PET-OMAD-S (machine-learned potential) gives the BaLa3(11-20) surface (R-3m) (11.2 Å film) a surface energy of 0.4 J/m².

HSE12s gives the Y3Co2Ni(1 1 0) surface (P4/mmm) (7.0 Å film) (remark: doubtful: it includes the strain energy of another functional's geometry) a surface energy of 1.3 J/m².

PBEsol predicts that the In4GaP4Sb(0 1 0) surface (Imm2) (6.3 Å film) has a surface energy of 0.7 J/m².

MACE-MPA-0 (machine-learned potential) predicts that the calcium tungstate(0 1 0) surface (P2/c) (11.5 Å film) has a surface energy of 0.5 J/m².

r2SCAN predicts that the Mn2Fe3Pt2Ni3(1 1 0) surface (P4mm) (5.5 Å film) (remark: not the ground state) has a surface energy of 2.0 J/m².

PBEsol gives the HfIr5Al4(1 1 0) surface (P4/mmm) (8.4 Å film) a surface energy of 2.5 J/m².

PET-MAD-S 1.6 (machine-learned potential) gives the (11-20) surface of MgCuP (P63mc) (9.9 Å film) (remark: doubtful: the cells may differ in a second way, such as a distortion that only some of them made, so their differences needn't come from the stated change) a surface energy of 0.9 J/m².

r2SCAN+D3(BJ)-ATM gives the TiV2N(1 0 0) surface (P4/nmm) (9.0 Å film) a surface energy of 3.2 J/m².